First-principles data

wurtzite SiGe (P63mc); optB88-vdW; E$_f$: 0.1 eV atom⁻¹